{"compound": "GaScCu₂O₄", "space_group": "P3̄m1, #164", "method": "SevenNet-0 (machine-learned potential)", "bulk modulus [GPa]": 136}